compound	space group	functional	remark	result
orthorhombic BaGeHgS4	#40	HSE06	-	calculated smallest direct band-gap energy Eg,dir 2.99 eV; calculated band gap with SOC 2.97 eV; calculated minimum direct band gap with spin-orbit coupling 2.97 eV
cubic GeIn4Se4	#205	HSE06	-	calculated smallest direct band-gap energy Eg,dir 1.52 eV; calculated band gap with SOC 1.41 eV
Cs2YAcS4	P2/m	r2SCAN+rVV10	-	calculated smallest direct band-gap energy Eg,dir 2.63 eV; calculated band gap with SOC 2.54 eV
orthorhombic AgFrS	#63	HSE06	-	calculated smallest direct band-gap energy Eg,dir 2.97 eV; calculated band gap with SOC 2.72 eV; calculated minimum direct band gap with spin-orbit coupling 2.94 eV
FeInO3	Pnma	HSE06	-	calculated smallest direct band-gap energy Eg,dir 3.42 eV
monoclinic Li3NdSe6Y2	#12	HSE06	4f levels left out	calculated smallest direct band-gap energy Eg,dir 2.86 eV
triclinic H2I7Mn2	#1	HSE06	-	calculated smallest direct band-gap energy Eg,dir 0.38 eV
monoclinic O3SeTl2	#12	HSE06	-	calculated smallest direct band-gap energy Eg,dir 3.62 eV; calculated band gap with SOC 2.93 eV; calculated minimum direct band gap with spin-orbit coupling 3.47 eV
orthorhombic DyMgRbTe3	#63	HSE06	4f levels left out	calculated smallest direct band-gap energy Eg,dir 2.44 eV; calculated band gap with SOC 2.09 eV; calculated minimum direct band gap with spin-orbit coupling 2.19 eV
trigonal HfN2Zn	#156	HSE06	-	calculated smallest direct band-gap energy Eg,dir 3.73 eV; calculated band gap with SOC 3.30 eV; calculated minimum direct band gap with spin-orbit coupling 3.68 eV
monoclinic K2MnF5·H2O	#11	HSE06	-	calculated smallest direct band-gap energy Eg,dir 4.01 eV
orthorhombic O3PrRu	#62	HSE06	4f levels left out	calculated smallest direct band-gap energy Eg,dir 1.70 eV